Calculated properties

formula	symmetry	method	result	experiment
BiSbSTe2	R3m	PBE+D3(BJ)	shear modulus (Hill average) 24.56 GPa; Young's modulus (Hill average) 61.23 GPa; elastic constant C11 83.65 GPa; elastic constant C12 23.72 GPa	-
cubic SrTiO3	Pm-3m	DFT-PBEsol	shear modulus (Hill average) 117.6 GPa; Young's modulus (Hill average) 291.3 GPa; elastic constant C11 350.1 GPa; elastic constant C12 103.7 GPa; elastic constant C44 114.0 GPa; Poisson's ratio (Hill average) 0.239	shear modulus 117 GPa (perovskite, isotropic aggregate value), Young's modulus 267 GPa, C11 318.1 GPa (single crystal, 293 K, ultrasonic), C12 102.5 GPa (cubic, single crystal), C44 122 GPa (cubic perovskite), Poisson's ratio 0.23
TeSe5	C2, monoclinic	PET-OMat-S+D3(BJ) (machine-learned potential)	shear modulus (Hill average) 14.79 GPa; Young's modulus (Hill average) 37.67 GPa; Poisson's ratio (Hill average) 0.274	-
PdSeS	P213	SevenNet-0 (machine-learned potential)	shear modulus (Hill average) 7.12 GPa; Young's modulus (Hill average) 20.73 GPa; highest zone-centre vibration of the computed cell 233.5 cm⁻¹; Poisson's ratio (Hill average) 0.457; longitudinal speed of sound in a polycrystal 3.738 km/s; transverse speed of sound in a polycrystal 1.053 km/s	-
Ge5C3	P-43m	DFT-r2SCAN	shear modulus (Hill average) 108.1 GPa; Young's modulus (Hill average) 256.9 GPa; highest zone-centre vibration of the computed cell 613.0 cm⁻¹; energy of mixing from C and Ge in the Fd-3m structure 571.8 meV/atom; Poisson's ratio (Hill average) 0.189; Vickers hardness (empirical estimate) 16.32 GPa	-
HfTi2C3 (hafnium titanium carbide)	Immm, orthorhombic	SevenNet-0 (machine-learned potential)	shear modulus (Hill average) 140.0 GPa; Young's modulus (Hill average) 353.0 GPa; highest zone-centre vibration of the computed cell 621.1 cm⁻¹; energy of mixing from TiC and HfC in the Fm-3m structure 51.30 meV/atom; Poisson's ratio (Hill average) 0.261; longitudinal speed of sound in a polycrystal 7.469 km/s	-
Pb2SeS	P4/mmm, tetragonal	PET-OMat-S (machine-learned potential)	shear modulus (Hill average) 24.49 GPa; Young's modulus (Hill average) 63.40 GPa; energy of mixing from PbS and PbSe in the Fm-3m structure 13.27 meV/atom; Poisson's ratio (Hill average) 0.294; longitudinal speed of sound in a polycrystal 3.320 km/s; transverse speed of sound in a polycrystal 1.792 km/s	-
zinc-blende aluminum monophosphide	F-43m, cubic	PBE+D4	shear modulus (Hill average) 47.43 GPa; Young's modulus (Hill average) 120.9 GPa; elastic constant C11 131.3 GPa; elastic constant C12 68.27 GPa; elastic constant C44 62.38 GPa; Poisson's ratio (Hill average) 0.274	-
FeNi4 intermetallic	Immm, orthorhombic	PET-OMat-S (machine-learned potential)	shear modulus (Hill average) 90.44 GPa; Young's modulus (Hill average) 232.6 GPa	-
HfSnS2Se2	Pm	PET-OMat-S+D3(BJ) (machine-learned potential)	shear modulus (Hill average) 18.04 GPa; Young's modulus (Hill average) 45.89 GPa; Poisson's ratio (Hill average) 0.272	-
Si6CSnGe4	Cm, monoclinic	GFN1-xTB (tight binding)	shear modulus (Hill average) 36.93 GPa; Young's modulus (Hill average) 96.72 GPa; highest zone-centre vibration of the computed cell 576.4 cm⁻¹	-
K2MgZnF6	Fm-3m	PET-MAD-S 1.6 (machine-learned potential)	shear modulus (Hill average) 45.47 GPa; Young's modulus (Hill average) 115.1 GPa; highest zone-centre vibration of the computed cell 535.5 cm⁻¹; energy of mixing from KMgF3 and KZnF3 in the Pm-3m structure 1.347 meV/atom; Poisson's ratio (Hill average) 0.266; longitudinal speed of sound in a polycrystal 6.264 km/s	-
NbWMo2	Cmm2	PET-MAD-S 1.6 (machine-learned potential)	shear modulus (Hill average) 88.03 GPa; Young's modulus (Hill average) 226.8 GPa; Poisson's ratio (Hill average) 0.288; longitudinal speed of sound in a polycrystal 4.987 km/s; transverse speed of sound in a polycrystal 2.720 km/s; elastic Debye temperature 355.8 K	-
Mg6SbAs3	R-3m, rhombohedral	PET-OMat-S (machine-learned potential)	shear modulus (Hill average) 27.04 GPa; Young's modulus (Hill average) 67.56 GPa; highest zone-centre vibration of the computed cell 326.8 cm⁻¹; Poisson's ratio (Hill average) 0.249; longitudinal speed of sound in a polycrystal 5.000 km/s; transverse speed of sound in a polycrystal 2.890 km/s	-
SnGaInCd3O8	Cm, monoclinic	MACE-MPA-0 (machine-learned potential)	shear modulus (Hill average) 33.86 GPa; Young's modulus (Hill average) 93.21 GPa; highest zone-centre vibration of the computed cell 593.0 cm⁻¹; energy of mixing from Cd3Ga2SnO8 and Cd3In2SnO8 in the Cm structure -13.99 meV/atom; Poisson's ratio (Hill average) 0.377; longitudinal speed of sound in a polycrystal 5.139 km/s	-
Cd3SSeTe	Imm2, orthorhombic	Stillinger-Weber (force field)	shear modulus (Hill average) 27.72 GPa; Young's modulus (Hill average) 70.27 GPa	-